Calculated properties

Compound; Symmetry; Case; Theory; Remark; Result
calcium magnesium antimonide (CaMgSb); I4/mmm, no. 139; (100) facet, 8.8 Å thick layer; PET-OMat-S (machine-learned potential); -; surface energy 0.70 J/m²
WGeAs(110) surface; C2/m, no. 12; 12.1 Å thick layer; PET-OMAD-S (machine-learned potential); -; surface energy 1.57 J/m²
titanium copper telluride (Ti₆CuTe₂); P6̄2m, no. 189; (101̄0) facet, 6.1 Å thick layer; DFT (PBEsol); -; surface energy 1.45 J/m²
VRuCoGa; F-43m; (110) surface, 4.1 Å film; DFT (PBEsol); -; surface energy 2.15 J/m²
Ta-Mn-Co compound TaMnCo₂; Fm3̄m, no. 225; neutral tantalum vacancy, supercell size: 32 atoms; PBEsol+DMFT; -; "largest lasting moment of a d shell in the paramagnet 3.609 μB; largest instantaneous moment of a d shell 3.757 μB"
niobium selenide (NbSe₂); P6₃/mmc, no. 194; bismuth incorporated on the selenium sublattice (site 2 of 2), 1-in-32 replacement; PET-MAD-S 1.6 (machine-learned potential); doubtful: it includes the strain energy of another functional's geometry; substitution energy 2.06 eV
barium nickel germanide (Ba₂NiGe); R3m, no. 160; (112̄0) facet, 6.4 Å thick layer; r2SCAN meta-GGA; -; "mean distance to the nearest neighbour 2.773 Å; distance between the film's outermost nuclei 4.752 Å; shortest distance between two atoms 2.329 Å"
Na3InCl6; R3; Hg substituting for Na (site 3 of 3), 1 in 9; DFT-LDA; doubtful: it includes the strain energy of another functional's geometry; substitution energy 3.77 eV